Simulation summary

optB88-vdW on rev-vdW-DF2 geometries predicts that an ordered monolayer of the phosphonic acid C12H27O3P (R-PO(OH)2 → RPO3H* + H*, R = dodecyl, H* on a surface anion) on bare MgO(100) (4.55 molecules per nm², 2 per cell) (remark: not checked against measurements; protons moved, so the layer isn't quite the equation's product; the molecules pull a cation off the surface, and may etch it) has a reaction energy per molecule relative to the uncoated surface and gas-phase molecules (negative = favorable) of -4.12 eV. optB88-vdW on rev-vdW-DF2 geometries gives an ordered monolayer of the thiol C11H22S (R-SH → RS* + ½ H2, R = undec-10-enyl) on pristine (110) face of NiAl (4.33 molecules per nm², 1 per cell) (remark: not checked against measurements) a reaction energy per molecule relative to the uncoated surface and gas-phase molecules (negative = favorable) of -2.27 eV.